Simulation summary

Task: estimate the r2SCAN result for IS$_{8}$Si$_{2}$Tb$_{3}$ (C2/c, #15).
Answer: terbium phonon band centre 91 1/cm, silicon phonon band centre 406 1/cm, sulfur phonon band centre 253 1/cm and iodine phonon band centre 77 1/cm

Task: estimate the r2SCAN result for Ba$_{3}$NaO$_{6}$Ru (R$\bar{3}$c, #167).
Answer: sodium phonon band centre 212 1/cm, barium phonon band centre 108 1/cm, ruthenium phonon band centre 253 1/cm and oxygen phonon band centre 360 1/cm